{"formula": "CaAgGe2", "sg": "Pnma", "xc": "HISS", "DOS near E_F (about ±0.4 eV) [states/eV per atom]": 0.195}
{"formula": "InGaAsSb", "sg": "P1, No. 1", "xc": "r²SCAN", "lattice constant a [Å]": 4.328, "b [Å]": 7.493, "lattice parameter c [Å]": 7.510}